When the (010) surface of RhCo2 (Immm) (3.6 Å film) is calculated with GGA-PBE, the nearest-neighbor distance averaged over all atoms is 2.402 Å, the slab thickness d between the centres of the outermost atoms is 1.823 Å and the shortest interatomic distance is 2.369 Å.